DFT results

According to r2SCAN+rVV10, the etch step (*Si)3SiBr + H2O(g) → (*Si)2SiBr(OH) + *SiH (H2O breaking the Si-Si back bond) on Si(111) with a monolayer of Br (one on each outermost Si atom) (1.15 nm² cell) has a zero-point correction to the activation barrier (from the adsorbed state) of -0.07 eV and a zero-point correction to the adsorption energy before reaction of 0.03 eV. According to r2SCAN+rVV10, the reaction CoCp(CO)2 → Co(C5H5)(CO)* + CO* (dissociative adsorption) on bare Al(111) facet (1.10 nm² cell) has a zero-point correction to the activation barrier (from the adsorbed state) of 0.00 eV, a zero-point correction to the transition-state energy (relative to the separated reactants) of -0.05 eV, a zero-point correction to the adsorption energy before reaction of -0.04 eV and a zero-point correction to the reaction energy (from the separated reactants to the product) of -0.05 eV. At the r2SCAN+rVV10 level, the reaction B-O-H* + Ti(OMe)4 → B-O-Ti(OMe)3* + MeOH (next cycle's ligand exchange; following O-H* + BCl3 → O-BCl2* + HCl and then O-BCl2* + H2O → O-BCl(OH)* + HCl and then O-BCl(OH)* + H2O → O-B(OH)2* + HCl; the grafted B is bonded to one O of the surface) on OH-terminated α-cristobalite SiO₂(101) with 4.9 OH nm⁻² as single silanols (1.63 nm² cell) shows a zero-point correction to the activation barrier (from the adsorbed state) of -0.11 eV, a zero-point correction to the transition-state energy (relative to the separated reactants) of -0.09 eV, a zero-point correction to the adsorption energy before reaction of 0.01 eV and a zero-point correction to the reaction energy (from the separated reactants to the separated products) of -0.04 eV. At the r2SCAN+rVV10 level, the etch step *RuCl2 + *Cl → RuCl3(g) (the Ru is an adatom, and takes Cl from the terrace) on Ru(10-10) whose terrace holds 1.1 Cl atoms per nm² (0.92 nm² cell) (remark: its electronic state is in doubt; r2SCAN+rVV10's magnetism here may be an artefact) shows a zero-point correction to the activation barrier of -0.01 eV.